DFT results

| Formula | System | Theory | Remark | Zn 2p3/2 chemical shift referenced to the substrate's own Zn 2p3/2 line [eV] |
|---|---|---|---|---|
| InGaZnO$_{4}$ (amorphous, 6.9 surface OH per nm²) | surface Zn atom (bonded to 3 O, and to Cl of the adsorbate; 3.4 Å below the adsorbate-free surface's top heavy atom) beside intact adsorbed BCl3, surface coverage 0.86 nm⁻² | HSE06 ΔSCF on r2SCAN+rVV10 geometries | its lab check passed, but had no case like this; one small patch, and a learned potential made the glass; the surface is metastable, as it has a lower form; a bond of the surface opens | 0.50 |